Calculated properties

When SiH₃N(CH₃)₂* splitting into N(CH₃)₂* and SiH₃* on the (112) facet of tetragonal MoSi₂, Si-terminated, with 2.4 (CH₃)₃CN per nm² preadsorbed (1.65 nm² surface supercell) is calculated with rev-vdW-DF2 (remark: DFT didn't follow the whole path), the TS N···Si distance (bond cleavage) is 1.89 Å, the magnitude of the TS imaginary frequency with the slab atoms held fixed is 87 cm⁻¹, the q_Bader(ads) at the TS is -0.25 e and the ZPE correction to Ea,fwd is 0.01 eV. We ran rev-vdW-DF2 on SiH₂N(CH₃)₂(a) → N(CH₃)₂(a) + SiH₂(a), Ti₅Si₃(0001), Si/Ti termination (remark: the program warned about an electronic state) and found that its TS N···Si distance (bond cleavage) is 3.27 Å, its magnitude of the TS imaginary frequency with the slab atoms held fixed is 118 cm⁻¹, its q_Bader(ads) at the TS is -1.21 e and its ZPE correction to Ea,fwd is -0.06 eV. We ran rev-vdW-DF2 on decomposition of SiH₃N(CH₃)₂* to N(CH₃)₂* + SiH₃* on t-WSi₂(112) with Si termination and a precoverage of 14.5 Si/nm² (1.24 nm² surface supercell) (remark: the search may have missed a lower arrangement of the layer) and found that its TS N···Si distance (bond cleavage) is 2.48 Å, its magnitude of the TS imaginary frequency with the slab atoms held fixed is 147 cm⁻¹, its q_Bader(ads) at the TS is -0.43 e and its ZPE correction to Ea,fwd is -0.06 eV.